DFT results

HSE06 gives an Al_Co center in CoNi₃Ge₂Si₂ in Amm2 (1 in every 4 substituted) a substitution energy E_sub of 1.37 eV.

LDA gives a Sn_Al center in NbIrCuAl in F-43m (1 in every 8 substituted) (remark: doubtful: it includes the strain energy of another functional's geometry) a substitution energy E_sub of 1.37 eV.